Computed values

- Ga6La2Sr (10-12) (space group P6/mmm, hexagonal): DFT (r2SCAN) electron work function 3.70 eV
- Tl2FeLa6 (1 1 0) (space group C2/m, monoclinic), without spin polarization: r2SCAN+rVV10 electron work function 2.93 eV